{"formula": "Mo_2 cluster on α-cristobalite SiO2(101) functionalized with F at 4.9 per nm²", "case": "lowest in energy among the flat-lying isomers", "xc": "r²SCAN+rVV10", "min. d(Mo–Mo), intracluster [Å]": 2.01, "min. distance to a surface fluorine atom [Å]": 2.77, "q_B(cluster) [e]": 0.14, "sum of the Hirshfeld spin moments of the cluster atoms [μ_B]": 0.0, "cluster/support interaction energy with the isolated cluster kept at its adsorbed geometry (positive for attraction) [eV]": 0.38}
{"formula": "Mo_6 adsorbed on pristine rutile TiO2(110)", "case": "lowest in energy among the flat-lying isomers", "xc": "r²SCAN+rVV10", "remark": "the program warned about an electronic state; depends on the slab's thickness", "min. d(Mo–Mo), intracluster [Å]": 2.21, "min. distance to a surface oxygen atom [Å]": 2.05, "q_B(cluster) [e]": 3.22, "sum of the Hirshfeld spin moments of the cluster atoms [μ_B]": 0.0, "cluster/support interaction energy with the isolated cluster kept at its adsorbed geometry (positive for attraction) [eV]": 10.88}
{"formula": "a 5-atom Mo cluster on hydroxylated α-Al2O3(0001), with 15.3 bridging OH per nm²", "case": "lowest heaped or upright form", "xc": "r²SCAN+rVV10", "min. d(Mo–Mo), intracluster [Å]": 2.25, "min. distance to a surface oxygen atom [Å]": 2.23, "q_B(cluster) [e]": 0.20, "sum of the Hirshfeld spin moments of the cluster atoms [μ_B]": 1.7, "cluster/support interaction energy with the isolated cluster kept at its adsorbed geometry (positive for attraction) [eV]": 3.34}
{"formula": "Mo4 cluster on Ir(111)", "case": "lowest in energy among the flat-lying isomers", "xc": "r²SCAN+rVV10", "min. d(Mo–Mo), intracluster [Å]": 2.49, "min. distance to a surface iridium atom [Å]": 2.51, "q_B(cluster) [e]": 1.97, "sum of the Hirshfeld spin moments of the cluster atoms [μ_B]": 0.4, "cluster/support interaction energy with the isolated cluster kept at its adsorbed geometry (positive for attraction) [eV]": 14.02}
{"formula": "molybdenum cluster (n = 6) on a monolayer MoS2 support", "case": "lowest in energy among the flat-lying isomers", "xc": "r²SCAN+rVV10", "min. d(Mo–Mo), intracluster [Å]": 2.13, "min. distance to a surface sulfur atom [Å]": 2.38, "q_B(cluster) [e]": 1.56, "sum of the Hirshfeld spin moments of the cluster atoms [μ_B]": 1.5, "cluster/support interaction energy with the isolated cluster kept at its adsorbed geometry (positive for attraction) [eV]": 5.08}
{"formula": "6-atom Mo nanocluster on a single-layer 1T-HfS2 nanosheet", "case": "most favorable stacked or standing-up configuration", "xc": "r²SCAN+rVV10", "min. d(Mo–Mo), intracluster [Å]": 2.38, "min. distance to a surface sulfur atom [Å]": 2.28, "q_B(cluster) [e]": 2.18, "sum of the Hirshfeld spin moments of the cluster atoms [μ_B]": 1.5, "cluster/support interaction energy with the isolated cluster kept at its adsorbed geometry (positive for attraction) [eV]": 8.38}
{"formula": "Mo_6 on TiN(111) whose next N layer is fully replaced by F", "case": "most favorable stacked or standing-up configuration", "xc": "r²SCAN+rVV10", "remark": "an idealized termination", "min. d(Mo–Mo), intracluster [Å]": 2.22, "min. distance to a surface fluorine atom [Å]": 2.21, "q_B(cluster) [e]": 0.90, "sum of the Hirshfeld spin moments of the cluster atoms [μ_B]": 1.0, "cluster/support interaction energy with the isolated cluster kept at its adsorbed geometry (positive for attraction) [eV]": 2.07}
{"formula": "cluster of 3 Mo atoms on Si(111) terminated by a single H on each top Si atom", "case": "lowest energy found, reactions with the surface allowed", "xc": "r²SCAN+rVV10", "remark": "it reacts with the surface, and a lower structure may well be missing", "min. d(Mo–Mo), intracluster [Å]": 2.27, "min. distance to a surface hydrogen atom [Å]": 1.86, "q_B(cluster) [e]": 2.00, "sum of the Hirshfeld spin moments of the cluster atoms [μ_B]": 0.2, "cluster/support interaction energy with the isolated cluster kept at its adsorbed geometry (positive for attraction) [eV]": 6.79}